When the reaction Si-H* + Hf(MeCp)2Me(OMe) → Si-Hf(MeCp)2(OMe)* + CH4 (Hf(MeCp)2Me(OMe) = methoxo(methyl)bis(methylcyclopentadienyl)hafnium) on Si(100) (2×1) reconstructed surface with every dimer atom capped by one H (surface cell area 1.18 nm²) is calculated with r2SCAN+rVV10 (remark: this method missed its lab check on barriers), the activation barrier (from the adsorbed state) is 1.37 eV and the transition-state energy (relative to the separated reactants) is 0.69 eV.
We ran rev-vdW-DF2//r2SCAN+rVV10 on the ligand transfer F* + AlCl2(CH3) → Cl* + AlFCl(CH3), which hands Cl to a top Zr atom (originally bonded to 6 F) on (100) face of β-ZrF4 (1.54 nm² supercell) (remark: r2SCAN+rVV10 missed its lab check on barriers; a higher saddle may lie on the way) and found that its activation barrier (from the adsorbed state) is 0.02 eV, its transition-state energy (relative to the separated reactants) is -1.34 eV, its reverse barrier (from the adsorbed products) is 0.16 eV and its overall barrier (largest rise from any state to a later one, desorption included) is 1.52 eV.
When the reaction N-H* + Hf(OtBu)4 → N-Hf(OtBu)3* + tBuOH (Hf(OtBu)4 = tetrakis(tert-butoxo)hafnium) at a full inhibitor layer of acetylacetone (enol) (bound by Hacac + NH2* → C5H7O2* + NH3; 3.4 per nm²) on a-Si3N4 surface bearing 4.3 NH2 groups and 4.3 NH groups per nm² (surface cell area 1.16 nm²) is calculated with rev-vdW-DF2//r2SCAN+rVV10 (remark: not checked against measurements; crowded by its periodic images; from a constrained structure, not a true saddle; its edge-sharing tetrahedra may be unusually reactive; one patch of a glass that a learned potential made; other bonds change too; the slab has a lower form), the activation barrier (from the adsorbed state) is 8.34 eV.
When the reaction [C2H5O]* + Ru(PhEt)(Et-chd) → [C2H5O]Ru(PhEt)* + Et-chd (Ru(PhEt)(Et-chd) = (1-ethyl-1,4-cyclohexadiene)(ethylbenzene)ruthenium) at a full inhibitor layer of ethanol (bound by EtOH → C2H5O* + ½ H2; 6.7 per nm²), less one molecule per cell, on bare TiN(100) (1.78 nm² cell) is calculated with rev-vdW-DF2//r2SCAN+rVV10 (remark: not checked against measurements; from a constrained structure, not a true saddle; its electronic state is in doubt), the activation barrier (from the adsorbed state) is 4.29 eV.
We ran HSE06-D3(BJ)//r2SCAN+rVV10 with a CCSD(T) cluster correction on the reaction CH3* + H* → CH4(g) (recombinative desorption) at two neighbouring rebonded atoms at a step's foot (Ge-CH3 and Ge-H) on otherwise chlorine-covered silicon (001)-(2×1) surface with SB steps in the rebonded configuration (4.73 nm² supercell) (remark: r2SCAN+rVV10 missed its lab check on barriers; a state with two lone dangling bonds may have a lower, spin-polarized form) and found that its activation barrier is 2.75 eV and its reverse barrier (from the adsorbed products) is 1.36 eV.
We ran HSE06-D3(BJ)//r2SCAN+rVV10 on the reaction OH* + AcOH → OAc* + H2O (AcOH = acetic acid) on a-TiO2 slab with 4.1 surface OH per nm² (surface cell area 1.46 nm²) (remark: r2SCAN+rVV10 missed its lab check on barriers; one patch of a glass that a learned potential made) and found that its activation barrier (from the adsorbed state) is 0.27 eV and its transition-state energy (relative to the separated reactants) is -1.05 eV.
We ran rev-vdW-DF2//r2SCAN+rVV10 on the etch step *WCl3 + *Cl → WCl4(g) (the W is an adatom, and takes Cl from the terrace) on W(110) with a terrace Cl density of 5.3 per nm² (1.13 nm² supercell) (remark: not checked against measurements) and found that its activation barrier (from the start of the path) is 0.63 eV and its reverse barrier (from the adsorbed products) is 0.09 eV.
We ran r2SCAN+rVV10 on the reaction MoCl4* + H2 → MoHCl3* + HCl on wurtzite CoO(0001) with 5.7 bridging OH per nm² (a model of cobalt's native oxide), carrying the product of MoCl5 → MoCl4* + Cl* (surface cell area 1.40 nm²) (remark: not checked against measurements; a lower path may exist; a spin crossing wasn't calculated; the precursor's own reaction is doubtful) and found that its activation barrier (from the adsorbed state) is 1.08 eV and its transition-state energy (relative to the separated reactants) is 0.92 eV.
When the etch step (*O)3Si(OH) + SF4(g) → (*O)3SiF + SF3(OH)(g) (SF4 replacing OH) on amorphous SiO2 with 4.1 OH per nm² (at a site where one Si atom starts bonded to O at 1.59, O at 1.61, O at 1.64, O at 1.65 Å, 1.45 nm² cell) is calculated with rev-vdW-DF2//r2SCAN+rVV10 (remark: r2SCAN+rVV10 missed its lab check on barriers; one patch of a glass that a learned potential made; one site of one small amorphous model; the surface is metastable, as it has a lower form), the activation barrier (from the adsorbed state) is 1.11 eV, the transition-state energy (relative to the separated reactants) is 0.65 eV and the reverse barrier (from the adsorbed products) is 1.19 eV.
When the reaction N-H* + SiMe3(NMe2) → N-SiMe3* + HNMe2 (SiMe3(NMe2) = (dimethylamino)trimethylsilane) on amino-functionalized HfO2(001) (monoclinic phase, μ-NH2 coverage 3.8/nm², μ-OH coverage 3.8/nm²) (surface cell area 1.06 nm²) is calculated with HSE06-D3(BJ)//r2SCAN+rVV10 (remark: r2SCAN+rVV10 missed its lab check on barriers; a lower path may exist; the slab has a lower form), the activation barrier (from the adsorbed state) is 1.57 eV and the transition-state energy (relative to the separated reactants) is 0.72 eV.
We ran PBE0-D3(BJ) on r2SCAN+rVV10 geometries on the reaction P-O + HCl → P-Cl + H-O of one molecule with one P-O bond in phosphorus-doped oxide (PSG) with 1 P per 8 Si (Si32P4O74 cell) (for the bond with the lowest-energy transition state found) (remark: barely checked against measurements; the glass is a bond-switching model; probably about 0.2 eV too low, to judge by coupled cluster on molecules; a higher saddle may lie on the way) and found that its activation barrier (from the molecule's lowest state beside the bond) is 1.55 eV.
We ran r2SCAN+rVV10 on the reaction O-AlMe2* + O3 → O-AlMe(OOOMe)* (oxidant's insertion; following O-H* + AlMe3 → O-AlMe2* + CH4; the grafted Al is bonded to one O and one OH of the surface) on α-Al2O3(0001), hydroxylated, 15.3 bridging OH groups/nm² (1.37 nm² supercell) (remark: not checked against measurements; a barrierless path may exist; a lower path may exist; a spin crossing wasn't calculated; its electronic state is in doubt; one determinant describes ozone poorly; the surface has already gained unpaired spins) and found that its activation barrier (from the adsorbed state) is 0.24 eV and its overall barrier (largest rise from any state to a later one) is 0.24 eV.
We ran rev-vdW-DF2//r2SCAN+rVV10 on the etch step SF4(g) → F (on 2 Sr) + F (on 3 Sr and 1 Ti) + SF2 (on 2 O and 2 Sr) (SF4 breaking its S-F bond) on (001)-oriented tetragonal SrTiO3 with a clean SrO-terminated surface (1.21 nm² supercell) (remark: not checked against measurements; the path starts from an adduct; the saddle covers only a later part of the step) and found that its activation barrier (from the start of the path) is 0.02 eV and its transition-state energy (relative to the separated reactants) is -2.71 eV.
When the ligand transfer F* + HCl → Cl* + HF, which hands Cl to a top Ga atom (originally bonded to 5 F) on 5-fold site on the GaF3(01-12) surface (2.01 nm² supercell) is calculated with ωB97M-V//r2SCAN+rVV10 (remark: r2SCAN+rVV10 missed its lab check on barriers; a higher saddle may lie on the way; no saddle was found; the ligand ends on another atom), the activation barrier (from the start of the path) is 0.77 eV.
We ran rev-vdW-DF2//r2SCAN+rVV10 on the reaction BH* → B* + H* (decomposition of an adsorbed fragment; the group's H moves to a surface Ge atom that is two bonds from its site) bridging the two atoms of one dimer (Ge and Ge) on otherwise clean Ge(001)-2×1 (2.56 nm² cell) (remark: r2SCAN+rVV10 missed its lab check on barriers) and found that its activation barrier is 1.64 eV and its reverse barrier is 1.37 eV.
We ran RPBE//r2SCAN+rVV10 on the reaction Ru(C6H6)(chd) → C12H13Ru* + H* (by C-H scission; Ru(C6H6)(chd) = (benzene)(1,3-cyclohexadiene)ruthenium) on Pt (111), bare (surface cell area 1.07 nm²) (remark: r2SCAN+rVV10 missed its lab check on barriers; a lower, reacted state exists; its electronic state is in doubt; the saddle may be that of another motion) and found that its activation barrier (from the adsorbed state) is 0.92 eV.
We ran HSE06-D3(BJ)//r2SCAN+rVV10 on the etch step *Ga + *NH2 + HF(g) → *Ga-F + NH3(g) (HF turning NH2 into NH3; once the site has reacted with 1 HF) on GaN(10-10), with one OH on each top Ga and one H on each top N (0.99 nm² cell) (remark: not checked against measurements; a higher saddle may lie on the way; the saddle covers only a later part of the step) and found that its activation barrier (from the adsorbed state) is 1.24 eV and its transition-state energy (relative to the separated reactants) is 0.54 eV.
We ran r2SCAN+rVV10 on the reaction MoCl5 → MoCl4* + Cl* at a full inhibitor layer of acetone (bound by acetone → C3H5O* + ½ H2; 4.6 per nm²) on Mo (110), bare (surface cell area 1.54 nm²) (remark: not checked against measurements; from a constrained structure, not a true saddle; the adsorbed precursor is ionized, so this holds only at about one per cell; the inhibitors move aside, over an unknown barrier) and found that its activation barrier (from the adsorbed state) is 0.38 eV.
When the reaction Ga(CH3)3(g) → Ga(CH3)2* + CH3* (dissociative adsorption; Ga(CH3)2 goes to the N atom and CH3 to the In atom) at two bonded surface atoms (bare In and bare N) on clean InN (10-10) facet (1.61 nm² supercell) is calculated with RPBE//r2SCAN+rVV10 (remark: r2SCAN+rVV10 missed its lab check on barriers), the activation barrier (from the adsorbed state) is 0.06 eV, the transition-state energy (relative to the separated reactants) is -0.37 eV and the reverse barrier is 0.92 eV.
We ran RPBE//r2SCAN+rVV10 on the etch step (*C)3SiF + HF(g) → (*C)2SiF2 + *CH (HF breaking the Si-C back bond) on 4H-SiC(0001), with one F on each top Si atom (0.98 nm² cell) (remark: r2SCAN+rVV10 missed its lab check on barriers; on the hexagonally stacked one of this polytype's two terraces) and found that its activation barrier (from the adsorbed state) is 3.23 eV, its transition-state energy (relative to the separated reactants) is 3.26 eV and its reverse barrier is 1.26 eV.
When the reaction N-H* + HfCl4 → N-HfCl3* + HCl (first ligand exchange) on θ-TaN(0001), with a full layer of NH in the places of the next N (0.89 nm² supercell) is calculated with rev-vdW-DF2//r2SCAN+rVV10 (remark: r2SCAN+rVV10 missed its lab check on barriers; its electronic state is in doubt), the activation barrier (from the adsorbed state) is 0.41 eV, the transition-state energy (relative to the separated reactants) is -0.69 eV, the reverse barrier (from the adsorbed products) is 0.53 eV and the overall barrier (largest rise from any state to a later one, desorption included) is 0.43 eV.
When the reaction Si-O + H2O → Si-OH + H-O of one molecule with one Si-O bond in amorphous Zn2SiO4 (at one 1.6 Å bond picked for a low transition state, with the attacked Si bonded to 4 O, and the leaving O to 1 Si and 1 Zn at an angle of 109° to the bond) is calculated with r2SCAN on r2SCAN+rVV10 geometries (remark: barely checked against measurements; a learned potential made the glass; other bonds change too; probably about 0.2 eV too low, to judge by coupled cluster on molecules; the search is unsure in glasses with a metal; the highest of 2 saddles; includes the molecule's move from another atom, where it may react more easily), the activation barrier (from the molecule's lowest state beside the bond) is 0.79 eV.
When the etch step XeF2(g) → F (on 3 Ru) + XeF (on 2 Ru) (XeF2 breaking its Xe-F bond) on uncovered Ru(0001) surface (1.01 nm² supercell) is calculated with r2SCAN+rVV10 (remark: not checked against measurements; no saddle was found), the activation barrier (from the start of the path) is 0.00 eV.
We ran r2SCAN on r2SCAN+rVV10 geometries on the reaction Al-O + H2O → Al-OH + H-O of one molecule with one Al-O bond in non-crystalline HfAl2O5 (one representative site: d(Al–O) = 1.77 Å, attacked Al neighbors 4 O, leaving O neighbors 2 Al + 1 Hf, ∠Al–O–X = 113°, 142° from this bond) (remark: barely checked against measurements; a learned potential made the glass; other bonds change too; probably about 0.2 eV too low, to judge by coupled cluster on molecules; the search is unsure in glasses with a metal; includes the molecule's move from another atom, where it may react more easily; the attacked bond doesn't fully break; a higher saddle may lie on the way) and found that its activation barrier (from the molecule's lowest state beside the bond) is 0.87 eV.
When the etch step HF(g) → F (on 1 Ga) + H (on 1 O) (HF splitting its H-F bond, starting over Ga and O) on amorphous InGaZnO4 with 6.9 OH per nm² (1.16 nm² cell) is calculated with rev-vdW-DF2//r2SCAN+rVV10 (remark: not checked against measurements; one patch of a glass that a learned potential made; the surface is metastable, as it has a lower form), the activation barrier (from the adsorbed state) is 0.34 eV, the transition-state energy (relative to the separated reactants) is -0.43 eV and the reverse barrier is 0.33 eV.
We ran RPBE//r2SCAN+rVV10 on the reaction As (second layer) + Ge (top layer) → As (top layer) + Ge (second layer) (direct exchange between the top two layers; the two bonded atoms swap places directly, with no adatom or vacancy to help) on clean Si(001)-(2×1) with its surface layer replaced by Ge (2.36 nm² supercell) (remark: not checked against measurements; its electronic state is in doubt) and found that its activation barrier is 1.25 eV and its reverse barrier is 1.66 eV.
We ran optB88-vdW//r2SCAN+rVV10 on the reaction C3H9Si* + H2 → C3H10Si + H* at a full inhibitor layer of (dimethylamino)trimethylsilane (bound by SiMe3(NMe2) + H* → SiC3H9* + C2H7N; 2.7 per nm²) on native oxide of tungsten, modeled as amorphous WO3 with 4.1 OH per nm² (surface cell area 1.46 nm²) (remark: r2SCAN+rVV10 missed its lab check on layers' densities and losses; a higher saddle may lie on the way; one patch of a glass that a learned potential made) and found that its activation barrier (from the adsorbed state) is 2.29 eV and its transition-state energy (relative to the separated reactants) is 2.18 eV.